Computed values

[r2SCAN] InCr3VTe8 [R3m], neutral Cr-on-Te antisite (next to 3 Cr and 1 In), 26-atom cell, from the pure elements: formation energy E_f = 2.7 eV
[HSE06] monoclinic Co5Ni2Al5 [C2], neutral cobalt antisite on the nickel site (CoNi), 36-atom supercell, elemental reference states (remark: doubtful: it includes the strain energy of another functional's geometry): formation energy E_f = -0.1 eV
[MS-PBEl] monoclinic HfTa5W6 [C2/m], neutral interstitial nitrogen atom (N_{i}), 24-atom supercell, elemental reference states (remark: doubtful: it includes the strain energy of another functional's geometry): formation energy E_f = -1.7 eV
[PBEsol] Z phase (NbCrN), neutral nitrogen self-interstitial (N_{i}), 24-atom supercell, elemental reference states: formation energy E_f = -0.2 eV
[r2SCAN] tetragonal Ru2CuAl3 [P4/mmm], neutral aluminum antisite on the copper site (AlCu), 24-atom supercell, elemental reference states: formation energy E_f = 0.3 eV
[r2SCAN] TiRuSi [Pnma], neutral Ti vacancy, 24-atom cell, from the pure elements: formation energy E_f = 4.0 eV
[r2SCAN-L] monoclinic ordered In0.5Ga0.5Se0.75Te0.25 [Pm], neutral vacant gallium site (VGa) (site 4 of 4), 32-atom supercell, elemental reference states (remark: doubtful: it includes the strain energy of another functional's geometry): formation energy E_f = 1.7 eV
[SCAN+rVV10] monoclinic ordered GaP0.75As0.25 [Cc], neutral interstitial oxygen atom (O_{i}), 32-atom supercell, elemental reference states (remark: doubtful: it includes the strain energy of another functional's geometry): formation energy E_f = -1.6 eV
[r2SCAN+rVV10] Rb2CrH5 [P4/mmm], neutral H vacancy (2-fold site), 32-atom cell, from the pure elements (remark: not the ground state): formation energy E_f = 0.9 eV
[PET-OMat-S (machine-learned potential)] W3Mo2GeSi9 [Fmm2], neutral Mo vacancy, 45-atom cell, from the pure elements: formation energy E_f = 3.7 eV
[PET-OMAD-S (machine-learned potential)] rhombohedral Sc2Pd2Sn [R-3m], neutral vacant tin site (VSn), 35-atom supercell, elemental reference states: formation energy E_f = 3.0 eV
[HSE06] monoclinic Ti4NbNi3Ge4 [Pm], neutral vacant nickel site (VNi) (3-fold site), 24-atom supercell, elemental reference states (remark: doubtful: it includes the strain energy of another functional's geometry): formation energy E_f = 2.0 eV
[r2SCAN+SOC] monoclinic ordered Mg0.25Cd0.5Hg0.25S [Pm], neutral magnesium antisite on the cadmium site (MgCd) (site 1 of 2), 32-atom supercell, elemental reference states (remark: doubtful: it includes the strain energy of another functional's geometry): formation energy E_f = -1.7 eV
[r2SCAN] cubic Y3GaN [Pm-3m], neutral vacant gallium site (VGa), 40-atom supercell, elemental reference states: formation energy E_f = 4.5 eV
[PBEsol] monoclinic Ir3Cu [C2/m], neutral copper antisite on the iridium site (CuIr) (next to 4 Cu and 8 Ir), Ir-rich case, periodic cell with 36 atoms: formation energy E_f = 0.1 eV
[HSE06] tetragonal SrPd2ZnGa [I-4m2], neutral interstitial oxygen atom (O_{i}), 25-atom supercell, elemental reference states (remark: doubtful: it includes the strain energy of another functional's geometry): formation energy E_f = -2.2 eV